First-principles data

Formula; Space group; Method; 11 component of the elastic stiffness tensor in Voigt notation [GPa]; 12 component of the elastic stiffness tensor in Voigt notation [GPa]; 13 component of the elastic stiffness tensor in Voigt notation [GPa]; 33 component of the elastic stiffness tensor in Voigt notation [GPa]; 44 component of the elastic stiffness tensor in Voigt notation [GPa]; 66 component of the elastic stiffness tensor in Voigt notation [GPa]
CuHg2GaSe4; I-4; r2SCAN+rVV10; 79.3; 55.1; 53.8; 73.6; 28.5; 29.2